Calculated properties

Formula & Symmetry & Method & Remark & Bulk modulus [GPa] & measured \\
\hline
ordered HfTe$_{0.5}$Se$_{0.5}$ & Pc, no. 7 & PBEsol & - & 124 & - \\
BaSrCa2Si2 & Pmn21 & PBEsol & - & 36 & - \\
InSr$_3$O & Pm$\bar{3}$m, no. 221 & LDA & - & 49 & - \\
Y2CuAl & Fm-3m & LDA & - & 76 & - \\
GaMoTi$_2$ & P4/mmm, no. 123 & HSE06 & - & 154 & - \\
GaInSe$_3$ & Cc, no. 9 & MACE-MPA-0 (machine-learned potential) & - & 25 & - \\
AuRhSr$_2$N & P4/mmm, no. 123 & PBEsol & - & 77 & - \\
AgIrCa & Imma, no. 74 & PET-OMAD-S (machine-learned potential) & - & 119 & - \\
ordered Ta$_{0.5}$Nb$_{0.5}$ & P2$_1$/m, no. 11 & PET-OMat-S (machine-learned potential) & - & 175 & - \\
Ta$_2$Ge$_3$ & I4/mmm, no. 139 & PET-OMat-S (machine-learned potential) & - & 143 & - \\
InCo$_2$Mn & Fm$\bar{3}$m, no. 225 & HSE06 & doubtful & 89 & - \\
PtPdSi & F$\bar{4}$3m, no. 216 & PBEsol & - & 208 & - \\
CdRb$_2$FCl$_3$ & Immm, no. 71 & HSE06 & - & 25 & - \\
PtCo$_2$Ti$_3$Ge$_3$ & R32, no. 155 & PBEsol & - & 181 & - \\
Zn$_2$PtPdIr$_2$Ca$_4$ & Cm, no. 8 & PBEsol & - & 89 & - \\
Sc6Al2CO & Fm-3m & HSE06 & - & 108 & - \\
Ni2AgSn & Cmcm & PBEsol & - & 152 & - \\
AlRuBa$_2$O$_6$ & Fm$\bar{3}$m, no. 225 & HSE12 & not the ground state & 182 & - \\
Al$_3$WTi$_2$ & Cmmm, no. 65 & PBEsol & - & 143 & - \\
PtPd & Pmmn & PBEsol & - & 248 & - \\
Pt5Ag3 & R-3m & EAM (force field) & - & 233 & - \\
ZrGeO4 & Cmmm & PBEsol & - & 223 & ZrGeO4 (I41/a): bulk modulus 238 GPa \\
NiIrSi$_2$ & Pmc2$_1$, no. 26 & MACE-MPA-0 (machine-learned potential) & - & 178 & - \\
Sr2CoAuN & P4/mmm & HSE06 & - & 73 & - \\